Computed values

We ran HSE06 hybrid DFT on a neutral Ga interstitial in Ca2Au4AgGa3 [P-4m2] (30-atom cell, from the pure elements) (remark: doubtful: it includes the strain energy of another functional's geometry) and found that its energy of formation is 0.86 eV. When Hf2TiMoN2 (010) [Amm2, #38] (slab thickness = 14.9 Å) is calculated with DFT (PBEsol), the density of states within about 0.2 eV of the Fermi energy is 0.677 states/eV per atom. We ran DFT (PBEsol) on Se_S (site 3 of 3) in alpha-Gd2S3 (1 of 24 replaced) and found that its computed largest energy gap near the Fermi level is 0.370 eV and its computed HOMO-LUMO energy gap ΔE_HL is 0.370 eV. Experiment gives undoped Gd2S3 (phase not stated) a band gap of 2.55 eV. We ran DFT (PBEsol) on Cd_Ga in CaZn2GaSi [I-4m2, #119] (1 of 5 replaced) and found that its density of states within about 0.4 eV of the Fermi energy is 0.266 states/eV per atom.